First-principles data

| Crystal | System | Method | Remark | Solute binding energy at the most stable site relative to a substitutional site in bulk W, negative if bound [eV] |
|---|---|---|---|---|
| Ta impurity at the Sigma 3 (111) symmetric tilt boundary about [1-10] in bcc W | one solute atom per 0.70 nm² | DFT (PBEsol) | the same calculation in r2SCAN missed its lab check | -0.14 |